Computed values

Within r2SCAN ΔSCF on r2SCAN+rVV10 geometries, a surface Hf atom (bonded to 5 O, and to N of the adsorbate; 0.8 Å below the adsorbate-free surface's top heavy atom) beside intact adsorbed aniline on pristine (001) facet of m-HfO$_{2}$ (coverage 0.95 per nm²) (remark: its lab check passed, but had no case like this; the surface is metastable, as it has a lower form; its calibration, in a metal, may not carry over; less sure for a transition metal in a compound) is found to have a Hf 4f7/2 binding energy (referenced to the vacuum level of the adsorbate-free surface, calibrated to one measured line) of 22.07 eV.